Computed values

r²SCAN+U predicts that orthorhombic Na₂GaMoF₈ (Cmmm) has a volume per atom of 13 Å³ per atom.
r²SCAN+U gives orthorhombic BaYZn₃CoO₇ (Cmc2₁) a volume per atom of 14 Å³ per atom.
DFT (r2SCAN) gives hexagonal LaSc₂Ga₆ (P6/mmm) a volume per atom of 20 Å³ per atom.
DFT (r2SCAN) predicts that CmSb5O12 (R-3m) has a volume per atom of 14 Å³ per atom.
r²SCAN+rVV10 predicts that rhombohedral Nd₇MnBr₁₂ (R3̄) has a volume per atom of 34 Å³ per atom.
r²SCAN+U predicts that K2Fe4Cm2O11 (Cmmm) has a volume per atom of 12 Å³ per atom.
DFT (r2SCAN) gives hexagonal Nd₂Ni₁₂P₇ (P6̄) a volume per atom of 13 Å³ per atom.
DFT (r2SCAN) gives orthorhombic HfCu₂Zn₂ (Pmmn) a volume per atom of 15 Å³ per atom.
r²SCAN+rVV10 gives Pb4SnPoS4 (R3m) a volume per atom of 28 Å³ per atom.
DFT (r2SCAN) gives monoclinic LiGd₂RhO₆ (P2₁/c) a volume per atom of 11 Å³ per atom.
DFT (r2SCAN) predicts that Co2MnGa (P4/mmm) has a volume per atom of 12 Å³ per atom.
DFT (r2SCAN) gives orthorhombic Sc₅Mn₂C₇ (Cmmm) a volume per atom of 12 Å³ per atom.
r²SCAN+rVV10 gives rhombohedral Sc₂CBr₂ (R3̄m) a volume per atom of 20 Å³ per atom.
DFT (r2SCAN) gives tetragonal EuPd₂As₂ (I4/mmm) a volume per atom of 19 Å³ per atom.
DFT (r2SCAN) predicts that orthorhombic CaIrSi₂ (Cmcm) has a volume per atom of 18 Å³ per atom.
r²SCAN+rVV10 gives monoclinic Na₃Ti₂VTe₆ (C2/m) a volume per atom of 26 Å³ per atom.
r²SCAN+U predicts that Mn3SnO6 (Pc) has a volume per atom of 11 Å³ per atom.
r²SCAN+U predicts that monoclinic CsK₂CrF₆ (P2₁/c) has a volume per atom of 18 Å³ per atom.
r²SCAN+U gives monoclinic NiSc₂B₄O₁₀ (P2₁/c) a volume per atom of 8 Å³ per atom.
DFT (r2SCAN) predicts that monoclinic Fe₂NiPt₈ (C2/m) has a volume per atom of 15 Å³ per atom.
DFT (r2SCAN) predicts that tetragonal Sc₂Pt₉In (P4/mmm) has a volume per atom of 16 Å³ per atom.
DFT (r2SCAN) gives hexagonal Sc₂S (P6₃mc) a volume per atom of 21 Å³ per atom.
DFT (r2SCAN) gives orthorhombic FeNi₂ (Pnma) a volume per atom of 11 Å³ per atom.
DFT (r2SCAN) predicts that hexagonal Mg₂Ag (P6̄2m) has a volume per atom of 20 Å³ per atom.